Calculations on an In atom (with a share of the trapped electrons; neighbours O at 2.11, 2.12 and 2.18 Å; nearest metal In at 2.67 Å; 2.66 Å from the defect) at interstitial H (charge -1; as a hydroxyl; nearest metals Ga at 2.6 Å, In at 2.7 Å, In at 2.7 Å, In at 2.9 Å and Zn at 3.0 Å) in InGaZnO<sub>4</sub> (amorphous, low density, 5.24 g/cm³) with LAK ΔSCF on r2SCAN geometries (remark: not checked against measurements; a learned potential made the glass; metals trap two of the electrons, and in HSE06 such forms are almost never as stable as charge +1; includes a lasting rearrangement of the glass; without the cell's charged background, about 0.2 eV higher per unit of positive charge) yield a core-level In 3d binding-energy shift (relative to its element's mean in the defect-free film) of -0.12 eV.